Computed values

A sheet of Ta3Mo3S5NSe6 (well-separated dopants) was studied in mBEEF, where its density of states within about 0.4 eV of the Fermi level equals 0.462 states/eV per atom.
Within HSE06, the (010) surface of MgSn5Te6 (C2/m) (19.8 Å film) is found to have an ionization potential of 4.72 eV.